Calculated properties

Within HSE06, of the electrons alone, at long wavelengths, Zr3TiNb4O12N4 (P1) is found to have an optical birefringence of 0.231 and an index of refraction (n) of 2.549.
Sc2Si3O9 (P-1) was studied in r2SCAN, of the electrons alone, at long wavelengths, where its optical birefringence equals 0.072 and its index of refraction (n) equals 1.779.
Pb4MgSeS4 (P3m1) was studied in r2SCAN, of the electrons alone, at long wavelengths, where its optical birefringence equals 0.231 and its index of refraction (n) equals 3.104.
Within r2SCANh, of the electrons alone, at long wavelengths, Ga2Al3P3Se3 (Pmc2_1) is found to have an optical birefringence of 0.071 and an index of refraction (n) of 2.596.
Within HSE06, of the electrons alone, at long wavelengths, PbTi3O7 (R-3m) is found to have an optical birefringence of 0.168 and an index of refraction (n) of 2.455.
Within r2SCAN, of the electrons alone, at long wavelengths, SrHfO3 (Pnma) is found to have an optical birefringence of 0.009 and an index of refraction (n) of 2.020.
Within HSE06, of the electrons alone, at long wavelengths, ordered In0.125Al0.875N (Cm) is found to have an optical birefringence of 0.042 and an index of refraction (n) of 2.094.
Li2SrCa2Ge2Te4Se2 (R-3m) was studied in r2SCAN, of the electrons alone, at long wavelengths, where its optical birefringence equals 0.499 and its index of refraction (n) equals 3.018.
Gd5Sc3O12 (P1) was studied in HSE06, on the structure from r2SCAN, of the electrons alone, at long wavelengths, where its optical birefringence equals 0.026 and its index of refraction (n) equals 1.956.
Within r2SCAN, of the electrons alone, at long wavelengths, SiO2 (Pna2_1) is found to have an optical birefringence of 0.003 and an index of refraction (n) of 1.467. In the lab, SiO2 (amorphous) shows a refractive index of 1.46 (infrared). In the lab, SiO2 (quartz (amethyst), P3121) shows a size of the birefringence of 0.009 (single crystal).
LaSc3C3 (R3c) was studied in HSEsol, of the electrons alone, at long wavelengths, where its optical birefringence equals 0.212 and its index of refraction (n) equals 3.893.
B2S3 (Cc) was studied in r2SCAN, of the electrons alone, at long wavelengths, where its optical birefringence equals 0.073 and its index of refraction (n) equals 2.583.
Within HSE06, on the structure from r2SCAN, of the electrons alone, at long wavelengths, CaMgMn2O4 (R-3m) is found to have an optical birefringence of 0.015 and an index of refraction (n) of 1.955.
Within r2SCAN, of the electrons alone, at long wavelengths, P-phase NaNbO3 is found to have an optical birefringence of 0.128 and an index of refraction (n) of 2.220.
Within r2SCAN, of the electrons alone, at long wavelengths, CaGeN2 (Pca2_1) is found to have an optical birefringence of 0.095 and an index of refraction (n) of 2.252.
Within r2SCAN, of the electrons alone, at long wavelengths, Nd2Zr3O9 (P-1) is found to have an optical birefringence of 0.033 and an index of refraction (n) of 2.147.